First-principles data

When an In atom (bonded to 5 O; 3.32 Å from the defect) at an O vacancy (charge 0; the missing O was bonded to 2 Ga and 1 Zn; nearest metals Ga at 1.4 Å, Ga at 1.6 Å, Zn at 2.2 Å, Ga at 3.3 Å and In at 3.3 Å) in low-density amorphous structure of InGaZnO4 at 5.24 grams per cubic centimetre is calculated with r2SCAN (remark: not checked against measurements; a learned potential made the glass; with the core hole its sign may differ), the In 1s BE shift (initial state only) vs. mean In BE of the defect-free film is -0.04 eV and the In 1s binding energy shift in the initial-state approximation, relative to the same atom without the defect is 0.08 eV. When an In atom (bonded to 5 O; to 6 O without the defect; 2.65 Å from the defect) at an O vacancy (charge +2; the missing O was bonded to 1 In, 1 Ga and 2 Zn; nearest metals Zn at 2.3 Å, In at 2.7 Å, Zn at 2.7 Å, Ga at 2.9 Å and Ga at 3.3 Å) in a-In–Ga–Zn–O with cation ratio In:Ga:Zn = 3:1:2 is calculated with r2SCAN (remark: not checked against measurements; a learned potential made the glass; without the cell's charged background, about 0.2 eV higher per unit of positive charge; with the core hole its sign may differ), the In 1s BE shift (initial state only) vs. mean In BE of the defect-free film is 0.35 eV and the In 1s binding energy shift in the initial-state approximation, relative to the same atom without the defect is 0.14 eV. When an In atom (bonded to 6 O; to 5 O without the defect; 2.70 Å from the defect) at an O vacancy holding two H (charge 0; as two H on metals; the missing O was bonded to 4 In; nearest metals In at 1.8 Å, In at 2.4 Å, In at 2.5 Å, In at 3.1 Å and In at 3.7 Å) in amorphous In2O3 (a-In2O3) is calculated with r2SCAN (remark: not checked against measurements; a learned potential made the glass; with the core hole its sign may differ), the In 1s BE shift (initial state only) vs. mean In BE of the defect-free film is -0.25 eV and the In 1s binding energy shift in the initial-state approximation, relative to the same atom without the defect is -0.07 eV.